DFT results

1. TiAs [P6₃/mmc], (11-20) face, 3.6 Å slab: GGA-PBEsol average nearest-neighbour interatomic distance 2.477 Å, slab thickness d between the centres of the outermost atoms 2.425 Å, minimum distance between any two atoms 2.477 Å
2. ZrTiN₂ [R-3m], (10-10) face, 5.4 Å slab: GGA-PBE average nearest-neighbour interatomic distance 1.997 Å, slab thickness d between the centres of the outermost atoms 4.245 Å, minimum distance between any two atoms 1.920 Å
3. NbSnS₄ [P2/m], ultrathin sheet, 2-layer slab: PBE+D3(BJ) average nearest-neighbour interatomic distance 2.476 Å, thickness excluding van der Waals radii 8.608 Å, mean interlayer distance 5.642 Å
4. PrCuAl₃ [I4mm], (100) face, 4.2 Å slab: GGA-PBEsol average nearest-neighbour interatomic distance 2.559 Å, slab thickness d between the centres of the outermost atoms 2.478 Å, minimum distance between any two atoms 2.405 Å
5. corundum-type Ti2O3 [R-3c], (0001) surface, 9.3 Å film: GGA-PBEsol average nearest-neighbour interatomic distance 1.927 Å, slab thickness d between the centres of the outermost atoms 7.911 Å, minimum distance between any two atoms 1.819 Å
6. GaAlN₂ [P3m1], (11-20) face, 4.7 Å slab: DFT-LDA average nearest-neighbour interatomic distance 1.830 Å, slab thickness d between the centres of the outermost atoms 3.193 Å, minimum distance between any two atoms 1.790 Å
7. Au2Cu2InSn [I4mm], (100) surface, 6.0 Å film: GGA-PBEsol average nearest-neighbour interatomic distance 2.651 Å, slab thickness d between the centres of the outermost atoms 4.156 Å, minimum distance between any two atoms 2.579 Å
8. CuO [P4₂/mmc], (101) face, 5.0 Å slab: GGA-PBEsol average nearest-neighbour interatomic distance 1.837 Å, slab thickness d between the centres of the outermost atoms 3.485 Å, minimum distance between any two atoms 1.812 Å
9. ScAlN₂ [R-3m], (11-20) face, 4.5 Å slab: GGA-PBEsol average nearest-neighbour interatomic distance 2.014 Å, slab thickness d between the centres of the outermost atoms 3.107 Å, minimum distance between any two atoms 1.934 Å
10. CuInO2 [P3m1], (11-20) surface, 3.4 Å film: GGA-PBEsol average nearest-neighbour interatomic distance 1.942 Å, slab thickness d between the centres of the outermost atoms 2.210 Å, minimum distance between any two atoms 1.862 Å
11. YCoC2 [Amm2], (010) surface, 6.8 Å film: GGA-PBE average nearest-neighbour interatomic distance 1.794 Å, slab thickness d between the centres of the outermost atoms 5.707 Å, minimum distance between any two atoms 1.333 Å
12. VO₂(R), (001) face, 5.6 Å slab: GGA-PBEsol average nearest-neighbour interatomic distance 1.773 Å, slab thickness d between the centres of the outermost atoms 4.415 Å, minimum distance between any two atoms 1.738 Å
13. β-MoSi2 [P6222], (0001) surface, 8.8 Å film: GGA-PBEsol average nearest-neighbour interatomic distance 2.486 Å, slab thickness d between the centres of the outermost atoms 6.634 Å, minimum distance between any two atoms 2.437 Å
14. anatase HfO2 [I41/amd], (001) surface, 10.5 Å film: GGA-PBEsol average nearest-neighbour interatomic distance 2.049 Å, slab thickness d between the centres of the outermost atoms 8.832 Å, minimum distance between any two atoms 2.042 Å
15. ZrFePdSi₂ [I-4m2], (100) face, 5.8 Å slab: GGA-PBE (remark: doubtful) average nearest-neighbour interatomic distance 2.410 Å, slab thickness d between the centres of the outermost atoms 4.404 Å, minimum distance between any two atoms 2.264 Å
16. 2H-WTe₂, ultrathin sheet, 4-layer slab: rev-vdW-DF2 average nearest-neighbour interatomic distance 2.736 Å, thickness excluding van der Waals radii 24.78 Å, mean interlayer distance 7.047 Å